DFT results

NiB(110) on top of AlInN2(100) [wurtzite (11-20)]
functional: r²SCAN+rVV10
remark: this method failed a lab check: work of separation
work of separation W_sep: 2.05 J m-2

In(101) on top of Ir4Si5(001), fit 2
functional: r²SCAN+rVV10
work of separation W_sep: 2.09 J m-2
shortest film–substrate distance: 2.77 angstrom
contact potential difference Φ(In) − Φ(Ir4Si5): -0.783 eV

Fm-3m YN(100) on R-3c Al2O3(01-12)
functional: r²SCAN+rVV10
work of separation W_sep: 3.00 J m-2
shortest film–substrate distance: 2.04 angstrom
interface dipole barrier: -1.50 eV

Pt(111) on top of NiTiO3(0001)
functional: r²SCAN+rVV10
remark: this method failed a lab check: work of separation
work of separation W_sep: 1.59 J m-2